DFT results

Task: estimate the DFT (r2SCAN) result for orthorhombic RuP₄H₄ [C222₁, orthorhombic].
Answer: formation energy -0.27 eV/atom

Task: estimate the r²SCAN+rVV10 result for tetragonal CsIBr [I4/mmm, tetragonal].
Answer: density 4.00 g/cm³, energy above competing phases 30 meV/atom and cohesive energy 2.60 eV/atom

Q: What does HSEsol give for NaBeP [P63/mmc]?
A: The volume is 16.8 Å³/atom.

Q: What does DFT (r2SCAN) give for monoclinic bismuth iron osmium oxide Bi₂FeOs₃O₁₄ [C2/m, monoclinic]?
A: The net magnetic moment is 0.10 μB/atom.

Task: estimate the PBEsol+DMFT at 600 K result for monoclinic sodium ruthenium oxide NaRuO₂ [C2/m, monoclinic] (double counting: following, kelvin: 600).
Answer: magnetic ions' share of the states at the poorer edge of the gap by DMFT, taken as 0 if there is no gap or a wide band sets it 0.0 %

Task: estimate the HSE06, on r²SCAN's cells result for tetragonal silver zinc hafnium telluride Ag₂ZnHfTe₄ [P4̄2m, tetragonal].
Answer: HSE06 gap's slope with pressure -60.2 meV per GPa

Task: estimate the r²SCAN+U result for tetragonal He₂NiFeF₆ [P4/mmm, tetragonal].
Answer: volume 11.0 Å³/atom

Q: What does DFT (r2SCAN) give for tetragonal LaYPS [I4₁md, tetragonal]?
A: The bulk modulus is 86 GPa.

Task: estimate the DFT-PBE result for Ni2MnAl [Fm-3m].
Answer: largest atomic moment 3.28 μB, magnetisation 0.99 T, size of the spin polarisation at Fermi level 31 % and lead of parallel spins over the best other order 70 meV per magnetic atom

Task: estimate the r²SCAN+rVV10 result for monoclinic copper cadmium oxide Cu₂CdO₄ [P2/c, monoclinic].
Answer: volume 12.0 Å³/atom

Q: What does r²SCAN+U give for orthorhombic iron osmium oxide FeOsO₄ [P2₁2₁2, orthorhombic]?
A: The largest atomic moment is 3.85 μB, the magnetisation is 0.00 T and the lead of parallel spins over the best other order is -167.6 meV per magnetic atom.

Task: estimate the DD-r²SCANH with spin-orbit coupling result for Rb2TiTeS2 [Cmcm].
Answer: excess of the least direct gap over the band gap by DD-r2SCANH 0.00 eV

Task: estimate the r²SCAN+rVV10 result for Na2CdSnSe4 [Pmn21].
Answer: volume 30.3 Å³/atom

Task: estimate the DFT (r2SCAN) result for CaZnN [P4/nmm].
Answer: volume 15.6 Å³/atom

Task: estimate the DFT (r2SCAN) result for hexagonal U₂B₂N [P6̄m2, hexagonal].
Answer: density 13.72 g/cm³, energy above competing phases 178 meV/atom, cohesive energy 6.41 eV/atom and states at Fermi level 0.65 per eV per atom

Task: estimate the HSEsol result for orthorhombic Ba₂SbCl₃ [Pnma, orthorhombic].
Answer: net magnetic moment 0.00 μB/atom